TiNbMoCo (F-43m), neutral Nb antisite on the Co site (Nb(Co)), 32-atom cell by r²SCAN (remark: doubtful) -> average outward movement of the atoms coordinating the defect site 0.054 angstrom, largest displacement of a host atom 0.076 angstrom